DFT results

r²SCAN predicts that Mg2AgF5 in Cmcm ((001) plane strained biaxially by +1%) has an elastic strain energy of 1.032 meV/atom and a ⟨σ∥⟩ (tension positive) of 1.327 GPa. PET-OMat-S (machine-learned potential) gives Cr3Au5 in Cmmm (biaxially strained by +3% in the (001) plane, cell otherwise fixed) (remark: not the ground state) an elastic strain energy of 22.98 meV/atom and a ⟨σ∥⟩ (tension positive) of 6.626 GPa. GGA-PBEsol predicts that MoNiCuAl in P4mm (biaxially strained by +2% in the (100) plane, cell otherwise fixed) has an average DOS within approximately ±0.2 eV of the Fermi level of 0.536 states/eV per atom, an average vF of 4.584 10⁵ m/s and a ⟨σ∥⟩ (tension positive) of 7.625 GPa. r²SCAN predicts that HfTi2Cr2N5 in R3m has a V/N of 9.7 Å^3/atom. PET-MAD-S 1.6 (machine-learned potential) gives TiNbN2 in P4/mmm ((001) plane strained biaxially by +0.8%) a V/N of 10.3 Å^3/atom. MACE-MPA-0 (machine-learned potential) gives HfZr2N3 in P21/m a Hill shear modulus of 130.1 GPa, a Young's modulus (Voigt–Reuss–Hill average) of 333.9 GPa, a polycrystalline Poisson's ratio ν (Hill average) of 0.284, a speed of sound (longitudinal, polycrystalline) of 6.822 km/s, a transverse wave speed cT in a polycrystalline solid of 3.749 km/s and a Debye temperature derived from elastic moduli of 542.7 K. r²SCAN gives ordered Si0.3Ge0.7 in I-4m2 (under uniaxial strain of +0.8% in the [100] direction) a V/N of 22.0 Å^3/atom. HSE predicts that BeHg3S4 in P-43m has a theoretical electronic band gap of 1.35 eV. PET-MAD-S 1.6 (machine-learned potential) predicts that Cr2B in Fddd (+1.5% uniaxial strain along [100]) has an elastic strain energy of 2.738 meV/atom and a σ_uniaxial (tensile > 0) of 6.259 GPa. SevenNet-0 (machine-learned potential) gives Ga2Zr6SO in Fm-3m a formation enthalpy of -0.90 eV atom⁻¹. optB88-vdW predicts that La2CoLiC in P4/mmm has a formation enthalpy of -0.18 eV atom⁻¹. HSE gives BaAg2 in Cmmm an average DOS within approximately ±0.4 eV of the Fermi level of 0.357 states/eV per atom.